Calculated properties

| Crystal | Symmetry | Theory | Remark | Magnetic moment per atom [μ_B/atom] | experiment |
|---|---|---|---|---|---|
| KLa2NbO6 | P2_1/c | r²SCAN | - | 0.00 | - |
| LiBeB3N4 | Cm | r²SCANh | - | 0.00 | - |
| LaRuGeH | P4/nmm | r²SCAN | - | 0.00 | - |
| Lu3YAc4O12 | P-1 | r²SCAN | - | 0.00 | - |
| NbBeSi | P6_3/mmc | r²SCAN | - | 0.00 | - |
| TlAl3Te5 | I2_12_12_1 | r²SCAN+rVV10 | - | 0.00 | - |
| FeBr3 | Pnnm | r²SCAN+U+rVV10 | - | 0.00 | - |
| rhombohedral lanthanum tungsten nitride | - | r²SCAN+rVV10 | - | 0.00 | - |
| thallium cadmium fluoride | I4/mcm | r²SCAN+rVV10 | - | 0.00 | - |
| CsCuHfSe3 | Cmcm | GGA-PBE | - | 0.00 | - |
| Cs2ScInF6 | Fm-3m | r²SCAN | - | 0.00 | - |
| KNaThF6 | P3 | r²SCAN | - | 0.00 | - |
| Sc2MgIn | Fm-3m | r²SCAN | - | 0.00 | - |
| manganese ferrite | Imma | r²SCAN+U | - | 0.00 | MnFe2O4 (spinel, Fd-3m): saturation moment per atom = 0.657 μB (0 K) |
| Sc2VF9 | Cmmm | r²SCAN+U | - | 0.00 | - |
| NaCrF3 perovskite | P-1 | r²SCAN | - | 0.00 | - |
| BaCdSnTe4 | I-4 | r²SCAN | - | 0.00 | - |
| AgUOsO6 | P21 | r²SCAN+U | - | 0.00 | - |
| V3O4 | I4_1md | r²SCAN+U | - | 0.00 | - |
| 2H-tantalum disulfide | P6_3/mmc | r²SCAN+D4 | the magnetic order is undecided | 0.23 | - |
| BaSmCuS3 | Cmcm | HSE | 4f moments left out | 0.00 | - |
| Na2CuAs | Cmcm | GGA-PBEsol | - | 0.00 | - |
| LiMnSe2 | P-6m2 | GGA-PBE | - | 1.03 | - |
| Ra2AcBiO6 | C2/m | r²SCANh | - | 0.00 | - |